- In$_2$Al$_2$STe$_3$ [P3m1], +1% biaxial strain in the (0001) plane: PBEsol+D3(BJ) calculated band-gap energy 0.4 eV
- Pt3CuGe6 [R-3m]: r2SCAN DOS within ~0.2 eV of E$_F$ 0.311 states/eV per atom
- LaCe$_2$Sn$_3$Bi$_6$ [C2/m], +2% uniaxial strain along [010]: r2SCAN calculated band-gap energy 0.0 eV
- SrSnTi$_2$O$_6$ [R3], at 4 GPa: PBEsol (remark: doubtful) effective mass of electrons 3.77 m_0
- Cs2HfO3 [Cmcm]: r2SCAN (remark: without LO-TO splitting) highest phonon wavenumber at q = 0 (without LO–TO splitting) 704 cm^-1
- CaAlCuS3 [Cmcm]: MACE-MPA-0 (machine-learned potential) Hill-averaged shear modulus G$_H$ 25.59 GPa, E$_{Hill}$ 67.59 GPa, Poisson's ratio ν$_H$ in the Hill approximation 0.321, v$_L$ (polycrystal) 5.266 km/s, isotropic aggregate V$_S$ 2.704 km/s, Debye temperature Θ$_D$ from the average sound velocity 344.5 K
- sodium thiochromite [P-3m1]: LDA net magnetic moment μ 0.7 Bohr magnetons per atom
- Ba$_2$AuAg$_3$Ge$_4$ [P-4m2]: BEEF-vdW formation energy from the elements -0.3 eV/atom
- Nb2PtPd3 [Pmm2], -0.75% biaxial strain in the (100) plane: r2SCAN-L DOS within ~0.2 eV of E$_F$ 0.625 states/eV per atom
- Pd$_7$Au$_2$ [P-31m]: HSE06 DOS within ~0.2 eV of E$_F$ 1.061 states/eV per atom
- Pd$_3$Si$_4$ [C2/m]: SevenNet-l3i5 (machine-learned potential) lowest zone-center optical phonon frequency (negative if imaginary) 69.56 cm^-1
- BaInCuTe$_2$Se [Cmc2$_1$]: PET-OMat-S (machine-learned potential) formation energy from the elements -0.7 eV/atom
- VRhPtPd [P4mm]: r2SCAN DOS within ~0.4 eV of E$_F$ 0.908 states/eV per atom
- 1T-TiSe2 [P-3m1]: LDA DOS within ~0.2 eV of E$_F$ 0.339 states/eV per atom, avg. Fermi velocity v$_F$ 3.629 10⁵ m/s
- Sc$_2$O [P-3m1]: RPA@r2SCAN formation energy from the elements -2.1 eV/atom
- zirconium(IV) sulfide [R-3m]: HSEsol calculated E$_g$^dir 2.397 eV
- Fe$_2$Co$_7$Pd$_3$ [Cm]: HSE12s net magnetic moment μ 1.8 Bohr magnetons per atom
- CoPt3Ni2V3 [Imm2]: MACE-MPA-0 (machine-learned potential) lowest zone-center optical phonon frequency (negative if imaginary) -91.43 cm^-1
- GaAl$_4$As$_2$Sb$_3$ [I-4m2], -1% biaxial strain in the (001) plane: HSE06 a-axis lattice constant 4.182 Å, c-axis lattice parameter 30.14 Å, density 4.364 g/cm³, average nearest-neighbor distance 2.564 Å, shortest As–neighbor distance in the first coordination shell 2.495 Å, maximum first-shell As–neighbour separation r$_{max}$ 2.504 Å
- Cr$_8$Ir [I4/mmm], +3% uniaxial strain along [001]: r2SCAN (remark: doubtful) strain energy E$_s$ 13.54 meV atom⁻¹
- InAl$_7$N$_2$As$_6$ [Pmm2]: PET-OMAD-S (machine-learned potential) Hill-averaged shear modulus G$_H$ 33.54 GPa, E$_{Hill}$ 87.71 GPa, Poisson's ratio ν$_H$ in the Hill approximation 0.307, empirically estimated Vickers hardness 5.065 GPa, v$_L$ (polycrystal) 5.409 km/s, isotropic aggregate V$_S$ 2.853 km/s
- TaTi$_2$Se$_6$ [C2/m], -1.2% biaxial strain in the (001) plane: r2SCAN+D3(BJ) volume 22 Å^3/atom
- Li$_2$CuCl$_3$ [I4/mmm]: MACE-MPA-0 (machine-learned potential) Hill-averaged shear modulus G$_H$ 16.37 GPa, E$_{Hill}$ 42.95 GPa, elastic stiffness coefficient c$_{11}$ 60.08 GPa, elastic stiffness coefficient c$_{12}$ 19.80 GPa, elastic stiffness coefficient c$_{13}$ 30.69 GPa, elastic stiffness coefficient c$_{33}$ 61.42 GPa
- Ba2ZrS2Te2 [I4/mmm], -3% uniaxial strain along [001]: HSE06 a-axis lattice constant 5.048 Å, c-axis lattice parameter 16.95 Å, density 5.268 g/cm³, average nearest-neighbor distance 2.861 Å, shortest Te–neighbor distance in the first coordination shell 2.876 Å, maximum first-shell Te–neighbour separation r$_{max}$ 2.876 Å